[r2SCAN] corundum (alumina), vanadium dopant on an aluminum site, global-minimum configuration found for each charge state (remark: the supercell may bias an open shell's anisotropy; not checked against measurements): lowest principal value of the elastic dipole (positive if it expands the crystal) (charge 0) = 6.3 eV, middle principal value of the elastic dipole (positive if it expands the crystal) (charge 0) = 7.4 eV, highest principal value of the elastic dipole (positive if it expands the crystal) (charge 0) = 7.4 eV
[r2SCAN] rutile tin dioxide, indium dopant on a tin site adjacent to an indium dopant on a tin site, global-minimum configuration found for each charge state (remark: the pair may not be bound; not checked against measurements): lowest principal value of the elastic dipole (positive if it expands the crystal) (charge -2, Fermi level at the valence band top) = 12.1 eV, middle principal value of the elastic dipole (positive if it expands the crystal) (charge -2, Fermi level at the valence band top) = 12.7 eV, highest principal value of the elastic dipole (positive if it expands the crystal) (charge -2, Fermi level at the valence band top) = 14.6 eV
[DD-r2SCAN] diamond cubic silicon (Fd-3m, No. 227), hydrogen interstitial defect adjacent to selenium on a lattice site, global-minimum configuration found for each charge state: lowest principal value of the elastic dipole (positive if it expands the crystal) (charge +1, Fermi level at the valence band top) = 4.1 eV, middle principal value of the elastic dipole (positive if it expands the crystal) (charge +1, Fermi level at the valence band top) = 4.1 eV, highest principal value of the elastic dipole (positive if it expands the crystal) (charge +1, Fermi level at the valence band top) = 9.2 eV
[PBEsol] rhombohedral lanthanum aluminate, silicon interstitial defect, most stable configuration on the diffusion path (remark: rough, as the host's stress is far from linear; depends on the cell's size; a rival form or path lies close; not checked against measurements): lowest principal value of the elastic dipole (positive if it expands the crystal) (charge +4, Fermi level at the valence band top) = 15.2 eV, middle principal value of the elastic dipole (positive if it expands the crystal) (charge +4, Fermi level at the valence band top) = 28.3 eV, highest principal value of the elastic dipole (positive if it expands the crystal) (charge +4, Fermi level at the valence band top) = 54.7 eV
[HSE06] α-gallium nitride, zinc dopant on a gallium site adjacent to an arsenic dopant on a nitrogen site, global-minimum configuration found for each charge state (remark: not checked against measurements): lowest principal value of the elastic dipole (positive if it expands the crystal) (charge -1, Fermi level at the valence band top) = 21.2 eV, middle principal value of the elastic dipole (positive if it expands the crystal) (charge -1, Fermi level at the valence band top) = 21.9 eV, highest principal value of the elastic dipole (positive if it expands the crystal) (charge -1, Fermi level at the valence band top) = 25.1 eV
[HSE06] β-gallium oxide, calcium dopant on a gallium site adjacent to a beryllium dopant on a gallium site, global-minimum configuration found for each charge state (remark: not checked against measurements): lowest principal value of the elastic dipole (positive if it expands the crystal) (charge 0) = 1.5 eV, middle principal value of the elastic dipole (positive if it expands the crystal) (charge 0) = 10.9 eV, highest principal value of the elastic dipole (positive if it expands the crystal) (charge 0) = 11.5 eV
[HSE06] wurtzite AlN (P63mc), C on N's site next to Ca on Al's site, in its lowest form at each charge (remark: not checked against measurements): lowest principal value of the elastic dipole (positive if it expands the crystal) (charge 0) = 17.2 eV, middle principal value of the elastic dipole (positive if it expands the crystal) (charge 0) = 18.0 eV, highest principal value of the elastic dipole (positive if it expands the crystal) (charge 0) = 22.3 eV
[HSEsol] zinc-blende ZnS (F-43m, No. 216), zinc vacancy adjacent to a silver dopant on a zinc site, global-minimum configuration found for each charge state (remark: not checked against measurements): lowest principal value of the elastic dipole (positive if it expands the crystal) (charge -2, Fermi level at the valence band top) = -4.5 eV, middle principal value of the elastic dipole (positive if it expands the crystal) (charge -2, Fermi level at the valence band top) = -0.3 eV, highest principal value of the elastic dipole (positive if it expands the crystal) (charge -2, Fermi level at the valence band top) = 0.3 eV
[r2SCAN] quartz (silica) (P3221, No. 154), hydrogen interstitial defect adjacent to a silicon vacancy, global-minimum configuration found for each charge state (remark: the supercell may bias an open shell's anisotropy; depends on the cell's size; not checked against measurements): lowest principal value of the elastic dipole (positive if it expands the crystal) (charge 0) = -21.7 eV, middle principal value of the elastic dipole (positive if it expands the crystal) (charge 0) = 6.2 eV, highest principal value of the elastic dipole (positive if it expands the crystal) (charge 0) = 14.4 eV
[HSE06] c-boron nitride, sulfur dopant on a nitrogen site adjacent to a carbon dopant on a nitrogen site, global-minimum configuration found for each charge state (remark: not checked against measurements): lowest principal value of the elastic dipole (positive if it expands the crystal) (charge 0) = 26.7 eV, middle principal value of the elastic dipole (positive if it expands the crystal) (charge 0) = 27.4 eV, highest principal value of the elastic dipole (positive if it expands the crystal) (charge 0) = 27.7 eV
[DD-r2SCAN] diamond-cubic germanium (Fd-3m, No. 227), fluorine interstitial defect adjacent to gallium on a lattice site, global-minimum configuration found for each charge state: lowest principal value of the elastic dipole (positive if it expands the crystal) (charge 0) = 4.6 eV, middle principal value of the elastic dipole (positive if it expands the crystal) (charge 0) = 4.9 eV, highest principal value of the elastic dipole (positive if it expands the crystal) (charge 0) = 13.9 eV
[DD-r2SCAN] hafnon (hafnium silicate), phosphorus dopant on a silicon site adjacent to a boron dopant on a silicon site, global-minimum configuration found for each charge state (remark: the pair may not be bound; not checked against measurements): lowest principal value of the elastic dipole (positive if it expands the crystal) (charge -2, Fermi level at the valence band top) = -3.1 eV, middle principal value of the elastic dipole (positive if it expands the crystal) (charge -2, Fermi level at the valence band top) = -2.0 eV, highest principal value of the elastic dipole (positive if it expands the crystal) (charge -2, Fermi level at the valence band top) = 1.7 eV
[r2SCAN] monoclinic hafnium oxide, tungsten dopant on a hafnium site adjacent to a scandium dopant on a hafnium site, global-minimum configuration found for each charge state (remark: the supercell may bias an open shell's anisotropy; not checked against measurements): lowest principal value of the elastic dipole (positive if it expands the crystal) (charge 0) = -7.8 eV, middle principal value of the elastic dipole (positive if it expands the crystal) (charge 0) = -5.5 eV, highest principal value of the elastic dipole (positive if it expands the crystal) (charge 0) = -4.0 eV
[r2SCAN] bixbyite In2O3 (Ia-3), Zn on In's site next to Zn on In's site, in its lowest form at each charge (remark: not checked against measurements): lowest principal value of the elastic dipole (positive if it expands the crystal) (charge 0) = -12.6 eV, middle principal value of the elastic dipole (positive if it expands the crystal) (charge 0) = -7.1 eV, highest principal value of the elastic dipole (positive if it expands the crystal) (charge 0) = -2.5 eV
[r2SCAN] 4H-SiC (P63mc), N on C's site next to S on C's site, in its lowest form at each charge (remark: not checked against measurements): lowest principal value of the elastic dipole (positive if it expands the crystal) (charge 0) = 9.1 eV, middle principal value of the elastic dipole (positive if it expands the crystal) (charge 0) = 12.4 eV, highest principal value of the elastic dipole (positive if it expands the crystal) (charge 0) = 20.4 eV
[r2SCAN] disilicon dinitride oxide (Si2N2O) (Cmc21, No. 36), nitrogen vacancy adjacent to an aluminum dopant on a silicon site, global-minimum configuration found for each charge state (remark: the pair may not be bound; not checked against measurements): lowest principal value of the elastic dipole (positive if it expands the crystal) (charge -2, Fermi level at the valence band top) = -1.1 eV, middle principal value of the elastic dipole (positive if it expands the crystal) (charge -2, Fermi level at the valence band top) = 11.0 eV, highest principal value of the elastic dipole (positive if it expands the crystal) (charge -2, Fermi level at the valence band top) = 19.4 eV
[HSE06] HfZrO4 (Pc), Al on Zr's site next to W on Hf's site, an ordered alloy, in its lowest form at each charge (remark: the supercell may bias an open shell's anisotropy; not checked against measurements): lowest principal value of the elastic dipole (positive if it expands the crystal) (charge -1, Fermi level at the valence band top) = -12.3 eV, middle principal value of the elastic dipole (positive if it expands the crystal) (charge -1, Fermi level at the valence band top) = -9.4 eV, highest principal value of the elastic dipole (positive if it expands the crystal) (charge -1, Fermi level at the valence band top) = 1.4 eV
[r2SCAN] monoclinic zirconia, zirconium vacancy adjacent to a tantalum dopant on a zirconium site, global-minimum configuration found for each charge state (remark: not checked against measurements): lowest principal value of the elastic dipole (positive if it expands the crystal) (charge -3, Fermi level at the valence band top) = -2.6 eV, middle principal value of the elastic dipole (positive if it expands the crystal) (charge -3, Fermi level at the valence band top) = -0.8 eV, highest principal value of the elastic dipole (positive if it expands the crystal) (charge -3, Fermi level at the valence band top) = 12.1 eV
[DD-r2SCAN] hexagonal lanthanum oxide (P-3m1, No. 164), zirconium dopant on a lanthanum site adjacent to a fluorine dopant on an oxygen site, global-minimum configuration found for each charge state (remark: not checked against measurements): lowest principal value of the elastic dipole (positive if it expands the crystal) (charge +2, Fermi level at the valence band top) = -7.5 eV, middle principal value of the elastic dipole (positive if it expands the crystal) (charge +2, Fermi level at the valence band top) = -4.2 eV, highest principal value of the elastic dipole (positive if it expands the crystal) (charge +2, Fermi level at the valence band top) = -0.1 eV
[HSE06] B4 zinc oxide, silicon dopant on a zinc site adjacent to a lithium dopant on a zinc site, global-minimum configuration found for each charge state (remark: not checked against measurements): lowest principal value of the elastic dipole (positive if it expands the crystal) (charge +1, Fermi level at the valence band top) = -5.0 eV, middle principal value of the elastic dipole (positive if it expands the crystal) (charge +1, Fermi level at the valence band top) = -4.0 eV, highest principal value of the elastic dipole (positive if it expands the crystal) (charge +1, Fermi level at the valence band top) = -3.0 eV
[DD-r2SCAN] sphalerite zinc telluride, hydrogen interstitial defect adjacent to an aluminum dopant on a zinc site, global-minimum configuration found for each charge state (remark: the pair may not be bound; not checked against measurements): lowest principal value of the elastic dipole (positive if it expands the crystal) (charge +2, Fermi level at the valence band top) = 8.0 eV, middle principal value of the elastic dipole (positive if it expands the crystal) (charge +2, Fermi level at the valence band top) = 8.1 eV, highest principal value of the elastic dipole (positive if it expands the crystal) (charge +2, Fermi level at the valence band top) = 10.0 eV
[r2SCAN] alpha-quartz GeO2 (P3121), interstitial Cl, in the lowest form on its migration path (remark: a rival form or path lies close; not checked against measurements): lowest principal value of the elastic dipole (positive if it expands the crystal) (charge -1, Fermi level at the valence band top) = 6.4 eV, middle principal value of the elastic dipole (positive if it expands the crystal) (charge -1, Fermi level at the valence band top) = 8.0 eV, highest principal value of the elastic dipole (positive if it expands the crystal) (charge -1, Fermi level at the valence band top) = 11.4 eV
[RPBE] B1 zirconium nitride, phosphorus dopant on a zirconium site (remark: not checked against measurements): lowest principal value of the elastic dipole (positive if it expands the crystal) = -1.6 eV, middle principal value of the elastic dipole (positive if it expands the crystal) = -1.6 eV, highest principal value of the elastic dipole (positive if it expands the crystal) = 2.3 eV
[r2SCAN] C-type yttrium oxide, carbon interstitial defect, most stable configuration on the diffusion path (remark: a rival form or path lies close; not checked against measurements): lowest principal value of the elastic dipole (positive if it expands the crystal) (charge -2, Fermi level at the valence band top) = 5.5 eV, middle principal value of the elastic dipole (positive if it expands the crystal) (charge -2, Fermi level at the valence band top) = 8.1 eV, highest principal value of the elastic dipole (positive if it expands the crystal) (charge -2, Fermi level at the valence band top) = 20.6 eV
[HSEsol] wurtzite beryllium oxide, beryllium vacancy adjacent to a beryllium vacancy, global-minimum configuration found for each charge state (remark: not checked against measurements): lowest principal value of the elastic dipole (positive if it expands the crystal) (charge 0) = 0.4 eV, middle principal value of the elastic dipole (positive if it expands the crystal) (charge 0) = 6.7 eV, highest principal value of the elastic dipole (positive if it expands the crystal) (charge 0) = 11.1 eV
[r2SCAN] zinc-blende gallium antimonide, fluorine interstitial defect, most stable configuration on the diffusion path (remark: not checked against measurements): lowest principal value of the elastic dipole (positive if it expands the crystal) (charge -1, Fermi level at the valence band top) = 0.5 eV, middle principal value of the elastic dipole (positive if it expands the crystal) (charge -1, Fermi level at the valence band top) = 1.7 eV, highest principal value of the elastic dipole (positive if it expands the crystal) (charge -1, Fermi level at the valence band top) = 1.7 eV
[r2SCAN] fluorite calcium fluoride, nitrogen interstitial defect, most stable configuration on the diffusion path (remark: the supercell may bias an open shell's anisotropy; not checked against measurements): lowest principal value of the elastic dipole (positive if it expands the crystal) (charge +1, Fermi level at the valence band top) = 3.8 eV, middle principal value of the elastic dipole (positive if it expands the crystal) (charge +1, Fermi level at the valence band top) = 8.3 eV, highest principal value of the elastic dipole (positive if it expands the crystal) (charge +1, Fermi level at the valence band top) = 8.3 eV
[r2SCAN] anatase (titanium dioxide), lanthanum interstitial defect, most stable configuration on the diffusion path (remark: a rival form or path lies close; not checked against measurements): lowest principal value of the elastic dipole (positive if it expands the crystal) (charge +3, Fermi level at the valence band top) = 39.7 eV, middle principal value of the elastic dipole (positive if it expands the crystal) (charge +3, Fermi level at the valence band top) = 53.0 eV, highest principal value of the elastic dipole (positive if it expands the crystal) (charge +3, Fermi level at the valence band top) = 55.5 eV
[HSEsol] zinc-blende gallium arsenide, arsenic vacancy adjacent to a magnesium dopant on a gallium site, global-minimum configuration found for each charge state: lowest principal value of the elastic dipole (positive if it expands the crystal) (charge -1, Fermi level at the valence band top) = -12.5 eV, middle principal value of the elastic dipole (positive if it expands the crystal) (charge -1, Fermi level at the valence band top) = -10.8 eV, highest principal value of the elastic dipole (positive if it expands the crystal) (charge -1, Fermi level at the valence band top) = -2.7 eV
[HSE06] beta-silicon nitride (P63/m, No. 176), titanium dopant on a silicon site adjacent to a magnesium dopant on a silicon site, global-minimum configuration found for each charge state (remark: the supercell may bias an open shell's anisotropy; not checked against measurements): lowest principal value of the elastic dipole (positive if it expands the crystal) (charge -1, Fermi level at the valence band top) = 22.7 eV, middle principal value of the elastic dipole (positive if it expands the crystal) (charge -1, Fermi level at the valence band top) = 26.0 eV, highest principal value of the elastic dipole (positive if it expands the crystal) (charge -1, Fermi level at the valence band top) = 32.2 eV